ordered MgTe₀.₅Se₀.₅ [P4/mmm] was studied in HSE06 hybrid DFT, where its onset of strong absorption (10 per μm) equals 3.688 eV, its reflectance at 589 nm equals 21.80 %, its refractive index at 589 nm equals 2.752, its extinction coefficient at 589 nm equals 0.011, its refractive index at 193 nm equals 2.214 and its extinction coefficient at 193 nm equals 2.217.
A (110)-oriented surface of Cu₂La₃Zn [P4/mmm] (5.1 Å film) was studied in rev-vdW-DF2, where its work function equals 2.85 eV.
Within DFT (PBEsol), a (101)-oriented surface of Pt₅Rh₄Zn [P4/mmm] (5.4 Å film) is found to have a work function of 5.24 eV.
TiB [Pnma] was studied in HSE03, where its density of states within about 0.4 eV of the Fermi level equals 0.396 states/eV per atom.
V substituting for Ta in Ta2MoMn [P4/mmm] (1 in 16) was studied in r2SCAN+SOC, where its density of states within about 0.4 eV of the Fermi level equals 0.596 states/eV per atom.
Within HSE06 hybrid DFT, a neutral Cl vacancy (V_Cl) in ClHIK [Pm] (32-atom cell) is found to have a computed widest gap near the Fermi level of 3.123 eV, a computed gap between filled and empty levels of 3.123 eV, a net spin moment of the cell of 1 μB and a largest spin moment on one atom of 0.677 μB.
Within HLE17, a neutral H vacancy (V_H) in HSe₂Ta [R3m] (28-atom cell) is found to have a net spin moment of the cell of 1.01 μB and a largest spin moment on one atom of 0.262 μB.
Co₃IrZr₂ [R-3m] was studied in TASK, where its density of states within about 0.4 eV of the Fermi level equals 1.114 states/eV per atom.
Experimentally, MnCo2Ge (Fm-3m) has an ordered moment of 3.6 μB (L21, for Mn). Within mBEEF, MnCo2Ge [Fm-3m] is found to have a density of states within about 0.4 eV of the Fermi level of 0.352 states/eV per atom, a spin polarisation near the Fermi level of 71.86 % and a largest spin moment on one atom of 3.258 μB.
IrNbSr [P4/nmm] was studied in r2SCAN+SOC, where its density of states within about 0.4 eV of the Fermi level equals 0.763 states/eV per atom.
A (100)-oriented surface of AgN₂NaO₄ [Fdd2] (9.6 Å film) was studied in HSE06 hybrid DFT, where its ionization potential equals 6.57 eV.
Within HSE06 hybrid DFT, a neutral N vacancy (V_N) (next to 4 Hf and 2 Mg) in Hf₃MgN₄ [Pm-3m] (32-atom cell, from the pure elements) (remark: doubtful: it includes the strain energy of another functional's geometry) is found to have a defect formation energy of 4.12 eV.